First-principles data

crystal, case, method, remark, Zn IAO charge (ground state) [e]
amorphous Al2O3 film on amorphous InGaZn4O7, Zn atom (bonded to 5 O at 1.95 to 2.21 Å; 5.3 Å into the amorphous InGaZn4O7 from the interface) in a stack, DFT-HSE06, one small model of the interface, 1.49
amorphous HfO2 film on amorphous In3GaZn2O8, Zn atom (bonded to 3 O at 1.90 to 1.92 Å; 2.4 Å into the amorphous In3GaZn2O8 from the interface) in a stack, DFT-HSE06, one small model of the interface, 1.46
amorphous HfO2 film on amorphous InGa3Zn2O8, Zn atom (bonded to 4 O at 1.90 to 2.02 Å; 6.2 Å into the amorphous InGa3Zn2O8 from the interface) in a stack, DFT-HSE06, one small model of the interface, 1.53
amorphous HfO2 on amorphous InGaZnO4, Zn atom (bonded to 5 O at 2.00 to 2.28 Å; 3.8 Å into the amorphous InGaZnO4 from the interface) in a stack, DFT-HSE06, one small model of the interface, 1.51